compound	symmetry	case	method	remark	result
CoSi2	Fm-3m, no. 225	cleavage fracture on a (111) plane decorated with Ni_Co substitutional defects, fluorite prototype, 2.05 Ni/nm² or 1 per 4 primitive cells in the plane, uncharged cell, cleavage between planes with d = 1.53 Å, Si outermost on both fracture surfaces	PBEsol on rescaled r2SCAN geometries	not checked against measurements	relaxed ΔW_sep per Ni atom (bulk-to-surface E_seg, negative if embrittling) -0.11 eV; relative change in relaxed work of separation with respect to the pure crystal -1.1 %; relaxed cleavage energy (sum over both faces) 3.38 J/m²
zinc-blende GaP	F-43m, no. 216	gallium-site tantalum (Ta_{Ga}), charge +2, atom: P with 1 Ta at 2.39 Å and 3 Ga at 2.44 Å, 2.4 Å from the defect	HSE06 ΔSCF on r2SCAN geometries	such values missed their lab check, which had only other elements; one k-point can split like atoms by about 0.3 eV	P 2p core-electron binding energy shift (ΔCEBE) relative to the pristine lattice 0.72 eV